Calculated properties

## InGaZnO4 (amorphous, low density, 5.53 g/cm³), Ga atom (bonded to 4 O; 3.89 Å from the defect) at interstitial H (charge +1; as a hydroxyl; nearest metals Zn at 2.5 Å, Ga at 2.7 Å, In at 2.8 Å, Zn at 2.9 Å and Zn at 3.0 Å)
DFT-r2SCAN results
remark: such values missed their lab check; a learned potential made the glass
⁷¹Ga NMR quadrupolar coupling parameter C_Q: -18.2 MHz
quadrupolar asymmetry: 0.88

## oxygen interstitial defect in amorphous In-Ga-Zn oxide of metal composition In:Ga:Zn = 3:1:1, at a site where it rests at charge 0 as a peroxide ion, with O bonded to Zn at 2.01 Å, Zn at 2.01 Å, Zn at 2.09 Å, and O bonded to Zn at 1.95 Å, In at 2.42 Å, Zn at 2.46 Å
DFT-HSE06 results
remark: a learned potential made the glass; not checked against measurements, and a related check on crystals missed; the RPA puts such levels lower in energy; one site in one model
(2-/0) transition level below the conduction band: 0.76 eV

## free pair of neutral copper and silver atoms, lowest-energy electronic solution found
scalar-relativistic r²SCAN results
highest occupied orbital eigenvalue εH at 0.3 Å: -5.07 eV
highest occupied orbital eigenvalue εH at 0.35 Å: -5.73 eV
highest occupied orbital eigenvalue εH at 0.4 Å: -5.76 eV
highest occupied orbital eigenvalue εH at 0.45 Å: -5.85 eV
highest occupied orbital eigenvalue εH at 0.5 Å: -5.09 eV
highest occupied orbital eigenvalue εH at 0.6 Å: -5.04 eV

## rutile-type TiO2 with 1 Ge substituted for Ti per 8 formula units, (101) film coherently strained to RuO2, space group P-1, ideal rutile axes, single domain, T = 0 K, constant strain
DFT (LDA) results
remark: the same calculation in r2SCAN+rVV10 missed its lab check; undoped rutile TiO2 comes out much too soft
directionally averaged static relative permittivity εr: 130
static dielectric constant perpendicular to the film: 146
zero-frequency relative permittivity along a: 146
static dielectric constant along b: 111
static dielectric constant along c: 133

## bare W(110), reaction HexSH → C6H13S* + H* (by C-H scission; HexSH = hexanethiol), 1.13 nm² cell
optB88-vdW//r²SCAN+rVV10 results
remark: r2SCAN+rVV10 missed its lab check on barriers
activation barrier relative to the adsorbed state: 0.78 eV
TS energy relative to separated reactants: -1.23 eV

## substitutional hydrogen on an oxygen site, H_O, in amorphous indium gallium zinc oxide (In:Ga:Zn = 2:1:2), EF − E_CBM = 0, vs. ½O2 and ½H2
DFT-HSE06 results
remark: a learned potential made the glass; not checked against measurements
std. dev. of formation energy over sites, q = +1: 0.34 eV

## amorphous In-Zn mixed oxide with a molar In-to-Zn ratio of 1:5, Zn atom (with a share of the trapped electrons; neighbours O at 1.94, 1.98 and 2.06 Å; nearest metal In at 2.85 Å; 4.37 Å from the defect) at interstitial H (charge -1; as a hydroxyl; nearest metals Zn at 2.3 Å, Zn at 2.4 Å, Zn at 2.4 Å, Zn at 2.5 Å and In at 2.8 Å)
DFT-r2SCAN results
remark: a learned potential made the glass; it may ionize in a larger cell; metals trap two of the electrons, and in HSE06 such forms are almost never as stable as charge +1
sphere-projected s population difference for the same atom (defective minus defect-free): 0.05

## amorphous Ga-Zn mixed oxide with a molar Ga-to-Zn ratio of 2:1, H atom (neighbours Ga at 1.56 Å (which has 3 O), Ga at 1.87 Å (4 O); nearest O at 2.43 and 2.45 Å) at an O vacancy holding two H (charge 0; as two H on metals; the missing O was bonded to 3 Ga; nearest metals Ga at 1.6 Å, Ga at 2.2 Å, Ga at 3.1 Å, Zn at 3.2 Å and Ga at 3.3 Å)
DFT-r2SCAN results
remark: such values missed their lab check, which had only other elements; a learned potential made the glass
C_Q(²H): 0.092 MHz
quadrupolar asymmetry: 0.16